{"formula": "a shorted capacitor of polar (Pca21) Hf0.5Zr0.5O2 (001) between Ti-ended TiN(111) electrodes", "case": "8 cation planes thick, ordered alloy, rock-salt TiN strained to fit the film, abrupt single-domain model, polarization counted from cubic fluorite, polarized from bottom to top, with one O vacancy between cation planes 7 and 8 from the bottom, on a site that is threefold in the bulk, one per 79 Å², neutral cell, planes counted from the interface that the polarization points away from", "xc": "r2SCAN+rVV10", "remark": "not checked against measurements; the film became distorted at an interface", "out-of-plane polar cation-anion offset in cation plane 2 [Å]": 0.26, "out-of-plane polar cation-anion offset in cation plane 3 [Å]": 0.27, "out-of-plane polar cation-anion offset in cation plane 4 [Å]": 0.27, "out-of-plane polar cation-anion offset in cation plane 5 [Å]": 0.27, "out-of-plane polar cation-anion offset in cation plane 6 [Å]": 0.27, "out-of-plane polar cation-anion offset in cation plane 7 [Å]": 0.21}
{"formula": "gaseous acetaldehyde (MeCHO)", "case": "C atom (bonded to 3 H and C), molecule in vacuo", "xc": "r2SCAN+rVV10", "bond length C-H [Å]": 1.09, "bond length C-C [Å]": 1.50}
{"formula": "the gas-phase dissociative ionization e⁻ + VOF3 → VOF2 + F⁺ + 2 e⁻", "xc": "ωB97M-V//ωB97X-D3(BJ)", "remark": "not checked against measurements", "thermochemical threshold energy at 0 K [eV]": 22.19}
{"formula": "one Co atom on a free-standing InSe monolayer missing one Se atom from its upper face", "xc": "r2SCAN+rVV10", "remark": "this method missed its lab check", "binding energy (at its deepest site, against the free atom, positive if bound) [eV]": 4.21, "energy relative to the free atom (at the transition state for passing through) [eV]": -2.26, "energy relative to bulk Co (at its deepest site) [eV]": 0.68, "energy relative to bulk Co (at the transition state for passing through) [eV]": 2.64}
{"formula": "monoclinic ZrO2 (P21/c) alloyed with Ti at 6.25% of the metal sites", "case": "coherent with the (001) plane of the polar phase at -1% biaxial strain, in its own most stable orientation, one SQS supercell (Zr30Ti2O64)", "xc": "r2SCAN+rVV10", "density [g/cm³]": 5.874, "effective polar phonon frequency [cm-1]": 351}
{"formula": "H/Ge(100)-(2×1) at one H per dimer atom", "case": "reaction Ge-H* + GeCl4 → Ge-GeCl3* + HCl, 1.28 nm² of surface per supercell", "xc": "ωB97M-V//r2SCAN+rVV10", "remark": "not checked against measurements", "reaction energy (from the separated reactants to the separated products) [eV]": -0.52}
{"formula": "two-atom system of uncharged Ne and Rh in free space", "case": "for the lowest-energy unrestricted determinant found", "xc": "scalar-relativistic r2SCAN", "net number of unpaired spins (2 Å apart)": 3, "net number of unpaired spins (2.2 Å apart)": 3, "net number of unpaired spins (2.4 Å apart)": 3, "net number of unpaired spins (2.6 Å apart)": 3, "net number of unpaired spins (2.8 Å apart)": 3}
{"formula": "single Al adatom at a densely packed step edge of Cu(100)", "xc": "PBEsol", "energy at the step's foot relative to the terrace [eV]": -0.498}